Simulation summary

- LaNi3Al2 [P6/mmm, hexagonal]: r²SCAN plasma energy ħω_p 4.98 eV, RMS Fermi velocity 5.29 ×10⁵ m/s, product of resistivity and mean free path 11.1 ×10⁻¹⁶ Ω m², minimum plasma energy ħω_p 3.42 eV, plasma frequency along the direction where it is highest 7.14 eV, ρλ product along the best axis 6.02 ×10⁻¹⁶ Ω m²
- YTiGe4 [Amm2]: r²SCAN absorptive part ε_2 of the interband dielectric function averaged from 800 to 2500 nm 38
- Zr2N [P42/mnm, tetragonal]: r²SCAN real part of the dielectric function at 633 nm 2.6, absorptive part ε_2 of the complex permittivity for 633 nm light 14
- Y2RuSi2 [P4/mbm]: r²SCAN principal EFG component V_zz at the Y site 1.04 ×10²¹ V/m², η_Q(Y) 0.19, principal EFG component V_zz at the Ru site 7.39 ×10²¹ V/m², η_Q(Ru) 0.00, magnitude of the Ru quadrupole coupling constant 82.2 MHz, frequency of the uppermost Ru NQR line 24.7 MHz